## Fe5Pt (#166), (11-20)-oriented surface, 7.7 Å slab
PBEsol+DMFT results
remark: not the ground state
largest lasting moment of a d shell in the paramagnet: 2.800 μB
largest instantaneous moment of a d shell: 2.929 μB